According to optPBE-vdW, SrAu2Si2 (I4/mmm) (remark: doubtful; without LO-TO splitting) has a maximum zone-center phonon frequency (no LO-TO splitting) of 363 1/cm. At the r²SCAN level, TlCdRhCl₆ (No. 149) (+1% biaxial strain in the (10-10) plane) (remark: without LO-TO splitting) shows a maximum zone-center phonon frequency (no LO-TO splitting) of 308 1/cm. At the r²SCAN level, SrCd2O3 (Immm) (remark: without LO-TO splitting) shows a maximum zone-center phonon frequency (no LO-TO splitting) of 560 1/cm. At the r2SCAN+D3(BJ) level, Ca₂Al₂Se₅ (No. 164) (remark: without LO-TO splitting) shows a maximum zone-center phonon frequency (no LO-TO splitting) of 475 1/cm. At the r²SCAN level, SrTiSi2O7 (Cmcm) (+1.5% uniaxial strain along [001], other dimensions held) (remark: without LO-TO splitting) shows a maximum zone-center phonon frequency (no LO-TO splitting) of 1244 1/cm. At the HISS level, LiZn₂ScSe₄ (No. 121) (on the lattice of LiZn2GaSe4) (remark: without LO-TO splitting) shows a maximum zone-center phonon frequency (no LO-TO splitting) of 406 1/cm. At the r²SCAN level, Ni₃Ag (No. 221) (remark: without LO-TO splitting) shows a maximum zone-center phonon frequency (no LO-TO splitting) of 263 1/cm. According to PET-OMAD-S (machine-learned potential), Zr₃Ti₃Sn₂Si (No. 189) (remark: without LO-TO splitting) has a maximum zone-center phonon frequency (no LO-TO splitting) of 428 1/cm.